Calculated properties

Zn₃MgSe₄ (space group P4̄3m, #215), Sb at the Mg position, ordered compound, μi set to the pure elements
functional: rev-vdW-DF2 with HSE06 band edges
remark: not checked against measurements
formation energy (EF = Eg/2): 3.41 eV
favored charge state for the Fermi level at the gap center: 1 e

tantalum substituted on the Hf sublattice and paired with a neighbouring S vacancy in free-standing 1T-HfS₂ monolayer
functional: rev-vdW-DF2
remark: depends on the cell's size; a carrier spreads over the cell; a lower bound, as the guest's own compounds aren't counted; not checked against measurements
E_form of the neutral defect, Hf-rich, Ta reference: bcc bulk: 2.95 eV
E_form of the neutral defect, S-rich, Ta reference: bcc bulk: 0.59 eV